Computed values

According to r²SCAN+U, monoclinic V3SnO9 in Cc has a V/N of 16.2 Å^3/atom.